{"compound": "(110) surface of molybdenum with a 2×1 superstructure of oxygen in threefold hollows at half-monolayer coverage", "system": "surface Mo atom (bonded to O and 10 Mo, and to O of the adsorbate; 1.1 Å below the adsorbate-free surface's top heavy atom) beside intact adsorbed MeOH, at a coverage of 0.89/nm²", "method": "RPBE ΔSCF on r2SCAN+rVV10 geometries", "Mo 3d5/2 XPS peak position on a Fermi-referenced binding-energy scale calibrated with one measured line [eV]": 228.14, "ΔEB(Mo 3d5/2) relative to the substrate line [eV]": 0.24}